First-principles data

* PbTiAlSnO6 (Pm): HSE06 hybrid DFT theoretical band gap E_g 0.00 eV
* BaPd3Ga4 (P4/mmm, tetragonal), neutral missing gallium atom (VGa), 32-site supercell: r2SCAN meta-GGA average DOS within approximately ±0.4 eV of the Fermi level 0.424 states/eV per atom